The band of the Zn-O stretch of O bonded to Ga and Zn (mixed with the Ga-O stretch of O bonded to Ga and Zn; one mode per cell) at the reacting site after the step O-H* + O-ZnEt* → (O)2Zn* + C2H6 (earlier: ZnEt2 binds at O-H and loses Et as C2H6) on OH-terminated amorphous InGaZnO4 (6.9 OH nm⁻²) (1.2 nm² cell) was studied in r2SCAN+rVV10 (remark: one small patch, and a learned potential made the glass; the product may have lower forms), where its mean length of the stretching bonds equals 1.806 Å, its Cartesian force constant between the bond's two atoms (along the bond) equals 17.6 eV/Å² and its share of the named motion in the band equals 41 %.
Within rev-vdW-DF2, the band of the antisymmetric N-C stretch of CH3 bonded to N (one mode per cell) at the reacting site after the step SiMe3(NMe2) → SiMe3* + NMe2* on bare InAs(110) (1.6 nm² cell) (remark: the product may have lower forms) is found to have a mean length of the stretching bonds of 1.448 Å.
Within DFT-PBEsol, the band of the N-C stretch of CH3 bonded to N (one mode per cell) at the reacting site after the step O-HfCl3* + MeNH2 → O-HfCl2(NHMe)* + HCl (earlier: HfCl4 binds at O-H and loses Cl as HCl) on α-cristobalite SiO2(101) with 4.9 single silanols per nm² (1.6 nm² cell) (remark: another conformer than in r2SCAN+rVV10; the product may have lower forms) is found to have a mean length of the stretching bonds of 1.466 Å.
Within r2SCAN+rVV10, the band of the Si-N stretch of NH2 bonded to Si (mixed with the motion of the slab's own bonds; 2 modes per cell) at the reacting site after the step N-H* + RuCp2 → N-Ru(C5H5)* + CpH on β-Si3N4(0001) with 6.0 NH2 and 6.0 NH per nm² (1.5 nm² cell) (remark: the product may have lower forms) is found to have a mean length of the stretching bonds of 1.715 Å, a Cartesian force constant between the bond's two atoms (along the bond) of 21.4 eV/Å² and a share of the named motion in the band of 68 %.